{"compound": "Ba6Pd2AgAu", "space_group": "R3", "method": "r2SCAN", "Drude plasma frequency [eV]": 1.63, "root-mean-square Fermi velocity [×10⁵ m/s]": 2.99, "ρλ [×10⁻¹⁶ Ω m²]": 59.5, "lowest plasma frequency ωp [eV]": 1.56, "ħω_p (max) [eV]": 1.76, "ρλ product along the best axis [×10⁻¹⁶ Ω m²]": 53.5}
{"compound": "PdPt6Zn2", "space_group": "C2/m, no. 12", "method": "r2SCAN", "Drude plasma frequency [eV]": 5.38, "root-mean-square Fermi velocity [×10⁵ m/s]": 4.24, "ρλ [×10⁻¹⁶ Ω m²]": 8.19, "lowest plasma frequency ωp [eV]": 4.73, "ħω_p (max) [eV]": 6.29, "ρλ product along the best axis [×10⁻¹⁶ Ω m²]": 6.31}
{"compound": "ordered V3W0.5Mo0.5", "space_group": "Amm2, no. 38", "method": "r2SCAN", "Drude plasma frequency [eV]": 4.63, "root-mean-square Fermi velocity [×10⁵ m/s]": 3.21, "ρλ [×10⁻¹⁶ Ω m²]": 8.04, "lowest plasma frequency ωp [eV]": 3.25, "ħω_p (max) [eV]": 6.05, "ρλ product along the best axis [×10⁻¹⁶ Ω m²]": 4.90}
{"compound": "SeY2", "space_group": "Cmcm, no. 63", "method": "r2SCAN+rVV10", "Drude plasma frequency [eV]": 2.62, "root-mean-square Fermi velocity [×10⁵ m/s]": 3.30, "ρλ [×10⁻¹⁶ Ω m²]": 24.7, "lowest plasma frequency ωp [eV]": 2.24, "ħω_p (max) [eV]": 2.85, "ρλ product along the best axis [×10⁻¹⁶ Ω m²]": 21.3}
{"compound": "Au5Pt", "space_group": "C2/m, no. 12", "method": "r2SCAN", "Drude plasma frequency [eV]": 7.07, "root-mean-square Fermi velocity [×10⁵ m/s]": 10.3, "ρλ [×10⁻¹⁶ Ω m²]": 10.5, "lowest plasma frequency ωp [eV]": 6.60, "ħω_p (max) [eV]": 7.46, "ρλ product along the best axis [×10⁻¹⁶ Ω m²]": 9.91}
{"compound": "Au14CuMg", "space_group": "P4/mmm, no. 123", "method": "r2SCAN", "Drude plasma frequency [eV]": 7.37, "root-mean-square Fermi velocity [×10⁵ m/s]": 11.2, "ρλ [×10⁻¹⁶ Ω m²]": 10.5, "lowest plasma frequency ωp [eV]": 7.34, "ħω_p (max) [eV]": 7.38, "ρλ product along the best axis [×10⁻¹⁶ Ω m²]": 10.4}
{"compound": "Al2Ba2Mg", "space_group": "C2/m, no. 12", "method": "r2SCAN", "Drude plasma frequency [eV]": 2.13, "root-mean-square Fermi velocity [×10⁵ m/s]": 2.93, "ρλ [×10⁻¹⁶ Ω m²]": 33.4, "lowest plasma frequency ωp [eV]": 1.79, "ħω_p (max) [eV]": 2.30, "ρλ product along the best axis [×10⁻¹⁶ Ω m²]": 28.8}
{"compound": "Cr3Mn2V", "space_group": "Cm, no. 8", "method": "r2SCAN", "Drude plasma frequency [eV]": 2.94, "root-mean-square Fermi velocity [×10⁵ m/s]": 2.40, "ρλ [×10⁻¹⁶ Ω m²]": 14.9, "lowest plasma frequency ωp [eV]": 2.53, "ħω_p (max) [eV]": 3.39, "ρλ product along the best axis [×10⁻¹⁶ Ω m²]": 12.3}